Simulation summary

According to PET-OMat-S (machine-learned potential), Zr2HfSi3N8 (P1) has a transverse speed of sound in a polycrystal of 3.667 km/s and an elastic Debye temperature of 532.4 K. According to PBEsol, a substitutional Al impurity at the Zn site (Al_Zn) (site 1 of 5) in Zn5HgS3Se3 (P3m1) (site fraction 1/15) has a lattice constant a of 3.954 Å, a lattice constant c of 19.58 Å, a mean distance from the doped site to its 4 nearest neighbours of 2.420 Å and a change in volume per atom of 1.279 %. At the PBE level, beta-NaFeO2-type ZnGeN2 (100) (13.8 Å thick) shows an ionization energy of 5.45 eV. At the r2SCAN level, β-Ga2O3 (100) (6.1 Å thick) (remark: doubtful: it includes the strain energy of another functional's geometry) shows a surface energy of 0.68 J/m². According to PBE, neutral Li on the Zn site (Li_Zn) (10-fold site) in Zn2Li2PAs (R3m) (biaxially strained by +1.2% in the (0001) plane ({111} in cubic notation), cell of 24 atoms, elemental reference states) has a formation energy of -0.18 eV. At the PET-OMat-S (machine-learned potential) level, a neutral native Zn interstitial (Zn_i) in ZnCd2MgO4 (P3m1) (32-atom supercell, elemental reference states) shows a formation energy of 0.96 eV. At the PET-OMAD-S (machine-learned potential) level, TiZr2HfSi4 (Pm) shows a volume of 16.5 Å³ per atom. According to MACE-MPA-0+D3(BJ) (machine-learned potential), InAl2ScN4 (Pmmm) has a formation energy of -0.99 eV per atom.